Computed values

Within r²SCAN+rVV10, NiPtBi₄ (P2/m) is found to have an intensity reflection coefficient at 450 nm of 62 %, an intensity reflection coefficient at 550 nm of 66 %, an intensity reflection coefficient at 633 nm of 63 % and an intensity reflection coefficient at 650 nm of 63 %.
Ti₂MoAu (P4/mmm) was studied in r²SCAN, where its intensity reflection coefficient at 450 nm equals 55 %, its intensity reflection coefficient at 550 nm equals 60 %, its intensity reflection coefficient at 633 nm equals 57 % and its intensity reflection coefficient at 650 nm equals 56 %.
Ca₂PtAu (Fm3̄m) was studied in r²SCAN, where its intensity reflection coefficient at 450 nm equals 56 %, its intensity reflection coefficient at 550 nm equals 62 %, its intensity reflection coefficient at 633 nm equals 66 % and its intensity reflection coefficient at 650 nm equals 65 %.
Sc₃Ru₂PtGa₃ (P6̄2m) was studied in r²SCAN, where its intensity reflection coefficient at 450 nm equals 58 %, its intensity reflection coefficient at 550 nm equals 49 %, its intensity reflection coefficient at 633 nm equals 46 % and its intensity reflection coefficient at 650 nm equals 48 %.
ScMgIn₆ (P4/mmm) was studied in r²SCAN, where its intensity reflection coefficient at 450 nm equals 72 %, its intensity reflection coefficient at 550 nm equals 76 %, its intensity reflection coefficient at 633 nm equals 78 % and its intensity reflection coefficient at 650 nm equals 78 %.
Within r²SCAN, AgMnOTe (P4/nmm) is found to have an intensity reflection coefficient at 450 nm of 29 %, an intensity reflection coefficient at 550 nm of 19 %, an intensity reflection coefficient at 633 nm of 15 % and an intensity reflection coefficient at 650 nm of 22 %.
ScWB4 (P6/mmm) was studied in r²SCAN, where its intensity reflection coefficient at 450 nm equals 53 %, its intensity reflection coefficient at 550 nm equals 54 %, its intensity reflection coefficient at 633 nm equals 58 % and its intensity reflection coefficient at 650 nm equals 59 %.
Within r²SCAN, SrSbS₃ (Pnma) is found to have an intensity reflection coefficient at 450 nm of 26 %, an intensity reflection coefficient at 550 nm of 26 %, an intensity reflection coefficient at 633 nm of 32 % and an intensity reflection coefficient at 650 nm of 32 %.
Within r²SCAN, Ca₂RuGa₂ (Immm) is found to have an intensity reflection coefficient at 450 nm of 51 %, an intensity reflection coefficient at 550 nm of 52 %, an intensity reflection coefficient at 633 nm of 56 % and an intensity reflection coefficient at 650 nm of 58 %.
D024 HfPd₃ (P6₃/mmc) was studied in r²SCAN, where its intensity reflection coefficient at 450 nm equals 63 %, its intensity reflection coefficient at 550 nm equals 57 %, its intensity reflection coefficient at 633 nm equals 54 % and its intensity reflection coefficient at 650 nm equals 54 %.
ScNiZn (Pnma) was studied in r²SCAN, where its intensity reflection coefficient at 450 nm equals 61 %, its intensity reflection coefficient at 550 nm equals 58 %, its intensity reflection coefficient at 633 nm equals 58 % and its intensity reflection coefficient at 650 nm equals 59 %.
Within r²SCAN, ZrB (Pnma) is found to have an intensity reflection coefficient at 450 nm of 42 %, an intensity reflection coefficient at 550 nm of 42 %, an intensity reflection coefficient at 633 nm of 43 % and an intensity reflection coefficient at 650 nm of 44 %.
Within r²SCAN, TiCu₅Au₆ (Immm) is found to have an intensity reflection coefficient at 450 nm of 66 %, an intensity reflection coefficient at 550 nm of 71 %, an intensity reflection coefficient at 633 nm of 70 % and an intensity reflection coefficient at 650 nm of 70 %.
MgPdAgIn (F-43m) was studied in r²SCAN, where its intensity reflection coefficient at 450 nm equals 44 %, its intensity reflection coefficient at 550 nm equals 20 %, its intensity reflection coefficient at 633 nm equals 88 % and its intensity reflection coefficient at 650 nm equals 91 %.
Within r²SCAN, BaRuAuP (P4/nmm) is found to have an intensity reflection coefficient at 450 nm of 32 %, an intensity reflection coefficient at 550 nm of 41 %, an intensity reflection coefficient at 633 nm of 47 % and an intensity reflection coefficient at 650 nm of 46 %.
Within r²SCAN, Ti3CoPd2 (P4/mmm) is found to have an intensity reflection coefficient at 450 nm of 46 %, an intensity reflection coefficient at 550 nm of 43 %, an intensity reflection coefficient at 633 nm of 49 % and an intensity reflection coefficient at 650 nm of 50 %.